crystal & space group & case & theory & remark & substitution energy E$_{sub}$ [eV] \\
\hline
InSbTe2 & R3m & Bi substituting for Te (site 1 of 2), 1 in 14 & LAK & doubtful: it includes the strain energy of another functional's geometry & 0.98 \\
Cd$_{5}$Se$_{3}$Te$_{2}$ & Cm & S$_{\mathrm{Te}}$ defect (site 1 of 2), 1/6 substitution & HSE06 & doubtful: it includes the strain energy of another functional's geometry & -0.43 \\
Mg$_{2}$ScNbO$_{6}$ & R3 & P$_{\mathrm{O}}$ defect (site 1 of 2), 1/24 substitution & AM05 & doubtful: it includes the strain energy of another functional's geometry & 7.78 \\
Cu$_{3}$AsS$_{4}$ & P$\bar{4}$3m & Na$_{\mathrm{As}}$ defect, 1/4 substitution & PBEsol & - & -0.37 \\
CoPt6In & Pmmm & Pd substituting for Co, 1 in 4 & BEEF-vdW & doubtful: it includes the strain energy of another functional's geometry & 0.25 \\
V$_{6}$RhPt & Pm$\bar{3}$ & Fe$_{\mathrm{Rh}}$ defect, 1/4 substitution & HSE06 & - & 2.09 \\
Ta$_{2}$W$_{2}$SSe$_{7}$ & P3m1 & Bi$_{\mathrm{Se}}$ defect (site 3 of 7), 1/21 substitution & r²SCAN & doubtful: it includes the strain energy of another functional's geometry & 2.57 \\
TiAl3-type Pd3In & I4/mmm & Cu substituting for Pd (site 1 of 2), 1 in 24 & r2SCAN+rVV10 & - & 0.14 \\